First-principles data

Calculations on amorphous indium tin gallium zinc oxide (Sn/(In+Sn+Ga+Zn) = 0.29, Ga/(In+Sn+Ga+Zn) = 0.09, Zn/(In+Sn+Ga+Zn) = 0.07) with r2SCAN+rVV10 (remark: a learned potential made the glass) yield a mass density of 6.587 g/cm³, a modulus of elasticity of 103.808 GPa, a mean coordination of the cations of 5.522, an avg. bond length of 2.101 Å and an energy of formation of -1.780 eV/atom. With r2SCAN+rVV10, we obtain for amorphous silicon boron calcium oxide (B/(Si+B+Ca) = 0.28, Ca/(Si+B+Ca) = 0.18) (remark: a learned potential made the glass) a mass density of 2.377 g/cm³, a modulus of elasticity of 56.540 GPa, a mean coordination of the cations of 4.122, an avg. bond length of 1.778 Å and an energy of formation of -2.931 eV/atom. Calculations on amorphous tantalum hafnium titanium oxide (Ta₀.₈₃Hf₀.₁₁Ti₀.₀₆O₂.₄₁₅) with r2SCAN+rVV10 (remark: a learned potential made the glass) yield a mass density of 7.460 g/cm³, a modulus of elasticity of 98.632 GPa, a mean coordination of the cations of 5.724, an avg. bond length of 1.977 Å and an energy of formation of -3.102 eV/atom. With r2SCAN+rVV10, we obtain for a-SiTe₄ (remark: a learned potential made the glass) a mass density of 4.91 g/cm³. With r2SCAN+rVV10, we obtain for amorphous Si29Sn29In26Zn16 oxide (remark: a learned potential made the glass) a mass density of 5.32 g/cm³. With a learned potential, we obtain for amorphous aluminum silicon scandium oxide (Si/(Al+Si+Sc) = 0.25, Sc/(Al+Si+Sc) = 0.18) a mass density of 2.847 g/cm³, an atom density of 79.667 atoms/nm³ and an average cation CN of 4.509. Calculations on amorphous Zn75Hf25 oxide with r2SCAN+rVV10 (remark: a learned potential made the glass) yield a mass density of 6.882 g/cm³, a modulus of elasticity of 105.441 GPa, a mean coordination of the cations of 4.697, an avg. bond length of 2.024 Å and an energy of formation of -2.251 eV/atom. Calculations on amorphous Ge31Si22Te30Se17 with r2SCAN+rVV10 (remark: a learned potential made the glass) yield a mass density of 4.49 g/cm³.